Calculated properties

triclinic C10H9ClN2O (space group P-1, no. 2) by CAM-B3LYP → theoretical minimum direct band gap 6.995 eV
triclinic Pb4Cd2O4BrCl3 (space group P1, no. 1), biaxially strained by +1.5% in the (010) plane by vdW-DF3-opt2 → theoretical minimum direct band gap 2.405 eV
tetragonal SrCdF4 (space group I41/a, no. 88) by SOGGA → theoretical minimum direct band gap 4.294 eV
tetragonal Rb2AgBr7 (space group I4/mmm, no. 139) by GW (G0W0 from PBE) → theoretical minimum direct band gap 1.683 eV
monoclinic ordered Sn0.5Si2.5N4 (space group Pm, no. 6), +2.25% shear deformation between [010] and [001] by r²SCAN → theoretical minimum direct band gap 3.727 eV
rhombohedral GeBiSe3 (space group R-3, no. 148), lattice parameters set to SiBiSe3 values by r2SCAN+D3(BJ) (remark: doubtful: two programs disagree under rev-vdW-DF2) → theoretical minimum direct band gap 0.707 eV
monoclinic Cu4Sb4Se3STe4 (space group Pm, no. 6), biaxially strained by -2% in the (001) plane by r2SCANh → theoretical minimum direct band gap 1.079 eV
Cs2AgInCl6 double perovskite (space group Fm-3m) by M05-2X → theoretical minimum direct band gap 5.289 eV
monoclinic Ag4SnSiS6 (space group Cm, no. 8), +3% shear deformation between [100] and [010] by HISS → theoretical minimum direct band gap 1.654 eV, strain energy per atom 1.127 meV/atom, shear stress τ 0.527 GPa
C8H18N4O6 (space group P21/c), at 1 GPa by r2SCAN+D3(BJ) → theoretical minimum direct band gap 4.059 eV
rhombohedral Cd3BeS4 (space group R-3m, no. 166) by HSE → theoretical minimum direct band gap 1.392 eV
hexagonal CaCdOS (space group P63mc, no. 186), ε_[0001] = +1.5%, uniaxial by MN12-SX → theoretical minimum direct band gap 2.619 eV
AsP3 (space group R3m), -2.25% biaxial strain in the (0001) plane by HSE06+D3(BJ) → theoretical minimum direct band gap 2.003 eV
tetragonal CaTiO3 (space group I4/mcm), -2.25% uniaxial strain along [001], other dimensions held by SCAN0 → theoretical minimum direct band gap 4.988 eV; vs experiment: unstrained CaTiO3 (orthorhombic perovskite, Pnma): smallest direct gap = 3.5 eV (Gamma-Gamma, approximate)
tetragonal KLaSn2O6 (space group I-42m, no. 121), biaxially strained by -1% in the (001) plane by HSE06@PBE → theoretical minimum direct band gap 3.515 eV
orthorhombic Rb2SnPo2 (space group Ibam, no. 72) by TPSS → theoretical minimum direct band gap 1.127 eV
trigonal B6PBi3Sb2 (space group P3m1, no. 156), ε_[1-100] = +2.4%, uniaxial by HSEsol → theoretical minimum direct band gap 0.208 eV
MgCdZn4S6 (space group P3m1) by RS-DDH → theoretical minimum direct band gap 3.103 eV
MgHfO3 (space group R-3) by GGA-PBEsol → theoretical minimum direct band gap 5.072 eV
orthorhombic PbCO3 (space group Pmmn, no. 59), under 8 GPa by HSE → theoretical minimum direct band gap 5.458 eV; vs experiment: PbCO3 (Pnma) at ambient pressure: band gap = 4.4 eV
monoclinic ZnGa2SnN4 (space group Pm, no. 6) by r²SCAN → theoretical minimum direct band gap 0.606 eV
triclinic ScGaNb2O8 (space group P-1, no. 2) by HSE → theoretical minimum direct band gap 4.914 eV
orthorhombic Ga2TaNbO8 (space group Cmmm, no. 65), under 6 GPa by HSE → theoretical minimum direct band gap 3.301 eV
rock salt GeTe, under 2 GPa by optB86b-vdW → theoretical minimum direct band gap 0.249 eV